{"compound": "a single Al adatom on Al(111) with Mg in a quarter of its top layer", "method": "transition-state theory on RPBE with r2SCAN+rVV10's prefactor", "remark": "not checked against measurements; the added element's arrangement is assumed; the prefactor is assumed, and may be tenfold off", "rate per path of exchange with a surface atom (25 °C) [s⁻¹]": 140, "rate per path of exchange with a surface atom (100 °C) [s⁻¹]": 21000, "rate per path of exchange with a surface atom (250 °C) [s⁻¹]": 6.4e+06, "rate per path of exchange with a surface atom (400 °C) [s⁻¹]": 1.5e+08}
{"compound": "single Ru adatom on Co-substituted Cu(100) (Co in 1/4 of the top layer)", "method": "transition-state theory on r2SCAN+rVV10 with PBEsol's prefactor", "remark": "not checked against measurements; the added element's arrangement is assumed; the prefactor is assumed, and may be tenfold off", "rate per path of exchange with a surface atom (25 °C) [s⁻¹]": 0.11, "rate per path of exchange with a surface atom (100 °C) [s⁻¹]": 59, "rate per path of exchange with a surface atom (250 °C) [s⁻¹]": 77000, "rate per path of exchange with a surface atom (400 °C) [s⁻¹]": 4.1e+06}